Calculated properties

When one impact of a neutral 25 eV Ar atom on clean Ru(0001) surface (incident along the normal, on a line that passes 0.77 Å from Ru at the top and 1.30 Å from Ru 2.0 Å below the top, slab at 0 K, depths below the host's highest atom, negative above it) is calculated with r2SCAN molecular dynamics (remark: one trajectory, not a mean), the projectile depth at 37.7 fs is -1.10 Å, the projectile depth at 48.3 fs is -1.38 Å, the projectile depth at 67 fs is -2.36 Å, the projectile depth at 75.8 fs is -2.87 Å, the projectile depth at 84.5 fs is -3.39 Å and the projectile depth at 102 fs is -4.43 Å.
When one impact of a neutral 5 eV H atom on Si(100)-(2×1), with one F on each dimer atom (incident along the normal, aimed at a point 0.1 Å from the highest Si atom, on a line that passes 0.59 Å from F 1.5 Å above the top and 0.10 Å from Si at the top, slab at 0 K, depths below the host's highest atom, negative above it) is calculated with r2SCAN molecular dynamics (remark: one trajectory, not a mean), the projectile depth at 0.3 fs is -4.28 Å, the projectile depth at 2.3 fs is -3.65 Å, the projectile depth at 4.4 fs is -3.02 Å, the projectile depth at 6.6 fs is -2.39 Å, the projectile depth at 9.1 fs is -1.80 Å and the projectile depth at 11.6 fs is -1.44 Å.